First-principles data

Formula, Symmetry, System, Theory, Remark, Result, observed
monoclinic SnGeSi, C2/m, -, DFT (r2SCAN), -, formation energy from the elements 0.08 eV/atom, -
TiFeIrIn, F-43m, -, DFT (r2SCAN), without LO-TO splitting, highest-frequency Γ mode without LO–TO splitting 235 cm^-1, -
B4 MgSe, -, -, DFT (PBEsol), -, lowest zone-center optical phonon frequency (negative if imaginary) 54.10 cm^-1; average electronic part of the relative permittivity 4.754; polarization-averaged long-wavelength refractive index 2.180; extraordinary minus ordinary refractive index 0.031, "MgSe (phase not stated): refractive index 2.42 (at 589 nm); MgSe (rock salt, Fm-3m): electronic permittivity 5.9"
rhombohedral InTe, R3m, (0001) plane strained biaxially by -1.5%, r2SCAN+D3(BJ), -, length of lattice vector a 4.253 Å; lattice parameter c 27.03 Å; density 5.704 g/cm^3; mean nearest-neighbour distance 2.805 Å; minimum distance from Te to its nearest neighbors 2.832 Å; distance from Te to its farthest first-shell neighbor 2.833 Å, "unstrained InTe (tetragonal, I4/mcm): density 6.29 g/cm³"